Compound; Symmetry; Method; Lightness in the CIE L*a*b* color space; CIELAB a* (+ red, − green); b* coordinate in CIELAB colour space; C*ab
Co6 Hf1 P4; P6̄m2; r2SCAN; 76; 0.00; 2; 2
Ba1 Sc1 Zn2; P4/mmm; r2SCAN; 80; -6; 6; 9
Mg1 Si1; P2₁/m; r2SCAN; 75; 4; -9; 10
Au1 Cu4 Pd7; P3̄m1; r2SCAN; 82; 1; 6; 6
Ge2 Mg4 Pd1 Rh1; P6̄m2; r2SCAN; 78; -1; 6; 6
Al1 Hf1 Pd1; P6̄2m; r2SCAN; 80; -1; 3; 3
TiAl; Cmcm; r2SCAN; 76; 0.00; 0.00; 0.00
V2AlN; P63/mmc; r2SCAN; 75; 2; -2; 3
Mg2Pd2Au; C2/m; r2SCAN; 81; 3; 9; 10
Ag1 Au1 Pt1; C2/m; r2SCAN; 83; -1; 4; 4
Al1 Zr1; Pbcm; r2SCAN; 78; 0.00; 4; 4
Ca1 Pd6 Sn6; Immm; r2SCAN; 80; -1; 1; 1
Au3 Pd4 Zn2; C2/m; r2SCAN; 80; 1; 5; 5
In1 Mn2 Pd3; Cmmm; r2SCAN; 80; 0.00; -1; 1
Al4 Ca2 Ga3 Ge1; P4̄m2; r2SCAN; 81; 0.00; -3; 3
La2 Pd3 Si1; Pmm2; r2SCAN; 76; 5; 3; 6
Fe2 Sn1 V1; Fm3̄m; r2SCAN; 79; -2; 0.00; 2
Al1 Li2 Pd3; P3̄m1; r2SCAN; 84; 0.00; 5; 5
Ag1 B1 Pt1; R3̄m; r2SCAN; 80; -2; -3; 3
BaPdPtBi2; P21/m; r2SCAN+rVV10; 70; 10; 5; 11
Ag4 Pd1 Sc5; P4/mmm; r2SCAN; 66; 10; 3; 11
Hf1 Mg1 Sb1; P4/nmm; r2SCAN; 73; 0.00; -3; 3
Pd2 Ti1 Zn1; Pmmn; r2SCAN; 78; 1; 6; 6
Ag3 Ca1 Sr2; P3̄m1; r2SCAN; 75; -7; -3; 8
Sc2Ni4ZnGa3; P-4m2; r2SCAN; 76; 2; -2; 3
Ag4 La1 Y3; P4/mmm; r2SCAN; 72; 8; 6; 10
C15 TaV₂; Fd3̄m; r2SCAN; 84; -1; -1; 1
Ni3 Pd3 Sn2; Pmmm; r2SCAN; 85; -1; 7; 7
Ag1 Ba1 Mg1 Sn2; I4̄m2; r2SCAN; 74; -1; 1; 1
Y2CuGa2; C2/m; r2SCAN; 73; 6; 6; 9
As1 Hf2 Zr1; Cmcm; r2SCAN; 77; 1; 5; 5
Heusler ScAu₂In; -; r2SCAN; 82; 1; 12; 12